Simulation summary

According to r2SCAN+rVV10, C20H22N4O6 (No. 2) has an energy separation ΔE to the next valence band of 0.03 eV. According to r2SCAN+rVV10, Ba2CdO2Br2 (C2/m) has an energy separation ΔE to the next valence band of 0.02 eV. At the r2SCAN+rVV10 level, RbSmS2 (No. 166) shows an energy separation ΔE to the next valence band of 0.00 eV. According to r²SCAN, triclinic WO3 (P-1) has an energy separation ΔE to the next valence band of 0.00 eV. At the r²SCAN level, Cu3VTe3S (R3m) shows an energy separation ΔE to the next valence band of 0.18 eV. According to r²SCAN, Ge2TeS (P21/m) has an energy separation ΔE to the next valence band of 0.56 eV. According to r²SCAN, Mg(OH)F (No. 62) has an energy separation ΔE to the next valence band of 0.00 eV. According to r2SCAN+rVV10, TeAt3 (No. 12) has an energy separation ΔE to the next valence band of 0.36 eV. At the r²SCAN level, K3In2RhO6 (No. 12) shows an energy separation ΔE to the next valence band of 0.00 eV. According to r2SCAN+rVV10, Rb2ThI4Cl2 (No. 12) has an energy separation ΔE to the next valence band of 0.01 eV. According to r2SCAN+rVV10, C4H9Br2NO2 (No. 19) has an energy separation ΔE to the next valence band of 0.00 eV. At the r²SCAN level, Rb3AcV2O8 (No. 164) shows an energy separation ΔE to the next valence band of 0.00 eV. According to r²SCAN, Cs2Mo7O22 (C2/c) has an energy separation ΔE to the next valence band of 0.00 eV. According to r²SCAN, Ag3AsS4 (No. 121) has an energy separation ΔE to the next valence band of 0.00 eV. According to r²SCAN, double perovskite Ba2CdWO6 has an energy separation ΔE to the next valence band of 0.00 eV. According to r²SCAN, YBiV2O8 (No. 119) has an energy separation ΔE to the next valence band of 0.59 eV. According to r²SCAN, NaCaHCl2 (No. 129) has an energy separation ΔE to the next valence band of 0.44 eV. At the r²SCAN level, KNa5H6 (C2/m) shows an energy separation ΔE to the next valence band of 0.00 eV. According to r2SCAN+rVV10, Rb3TbAc2Se6 (No. 12) has an energy separation ΔE to the next valence band of 0.00 eV. According to r2SCAN+rVV10, C22H30N12O8Zn (No. 2) has an energy separation ΔE to the next valence band of 0.02 eV. According to r²SCAN, Mg2(AsO4)F (No. 9) has an energy separation ΔE to the next valence band of 0.00 eV. At the r2SCAN+rVV10 level, C12H6N4 (No. 15) shows an energy separation ΔE to the next valence band of 0.26 eV. According to r2SCAN+rVV10, C24H22ClNO3 (P1) has an energy separation ΔE to the next valence band of 0.22 eV. At the r²SCAN level, K2HgCl4·H2O (No. 55) shows an energy separation ΔE to the next valence band of 0.00 eV.